DFT results

We ran MACE-MPA-0 (machine-learned potential) on ordered Sc<sub>0.6</sub>Ga<sub>0.2</sub>Al<sub>0.2</sub>N in R3m, no. 160 and found that its VRH shear modulus G is 122.8 GPa, its VRH Young's modulus is 308.9 GPa, its C<sub>11</sub> is 412.9 GPa, its C<sub>12</sub> is 141.2 GPa, its C<sub>13</sub> is 89.44 GPa and its C<sub>33</sub> is 445.4 GPa. When SnZnSSe in R3m is calculated with MACE-MPA-0 (machine-learned potential) (remark: doubtful: it relaxed to a cell whose proportions differ from the given one's by over 8%), the VRH shear modulus G is 5.92 GPa, the VRH Young's modulus is 16.01 GPa, the C<sub>11</sub> is 71.33 GPa, the C<sub>12</sub> is 34.80 GPa, the C<sub>13</sub> is 4.53 GPa and the C<sub>33</sub> is 9.59 GPa. We ran PET-OMat-S (machine-learned potential) on Hf<sub>2</sub>MoMnAl<sub>2</sub> in Amm2, no. 38 and found that its VRH shear modulus G is 66.11 GPa and its VRH Young's modulus is 170.9 GPa. When ordered Ga<sub>0.8</sub>In<sub>0.2</sub>As in R3m, no. 160 is calculated with PET-OMAD-S (machine-learned potential), the VRH shear modulus G is 32.83 GPa, the VRH Young's modulus is 83.34 GPa, the C<sub>11</sub> is 109.2 GPa, the C<sub>12</sub> is 37.49 GPa, the C<sub>13</sub> is 31.47 GPa and the C<sub>33</sub> is 122.6 GPa. When CoGe<sub>3</sub>Ni<sub>2</sub>Si<sub>3</sub> in I-4m2, no. 119 is calculated with PET-OMat-S (machine-learned potential), the VRH shear modulus G is 35.47 GPa, the VRH Young's modulus is 97.87 GPa, the C<sub>11</sub> is 181.8 GPa, the C<sub>12</sub> is 111.0 GPa, the C<sub>13</sub> is 113.4 GPa and the C<sub>33</sub> is 179.1 GPa. In the lab, TiCoSb (F-43m) shows a Young's modulus of 196 GPa (half-Heusler, polycrystal, spark plasma sintered, PEM). We ran DFT-PBEsol on half-Heusler TiCoSb in F-43m, no. 216 and found that its VRH shear modulus G is 82.16 GPa, its VRH Young's modulus is 210.2 GPa, its C<sub>11</sub> is 288.6 GPa, its C<sub>12</sub> is 93.40 GPa and its C<sub>44</sub> is 73.22 GPa. We ran PET-MAD-S 1.6 (machine-learned potential) on NbSiC<sub>2</sub> in P6<sub>3</sub>mc, no. 186 and found that its VRH shear modulus G is 80.14 GPa, its VRH Young's modulus is 211.6 GPa, its C<sub>11</sub> is 320.7 GPa, its C<sub>12</sub> is 76.19 GPa, its C<sub>13</sub> is 173.2 GPa and its C<sub>33</sub> is 298.7 GPa. When rocksalt LaS in Fm-3m, no. 225 is calculated with SevenNet-l3i5 (machine-learned potential), the VRH shear modulus G is 29.59 GPa, the VRH Young's modulus is 79.39 GPa, the C<sub>11</sub> is 183.7 GPa, the C<sub>12</sub> is 33.28 GPa, the C<sub>44</sub> is 13.97 GPa and the Poisson's ratio ν<sub>H</sub> in the Hill approximation is 0.341.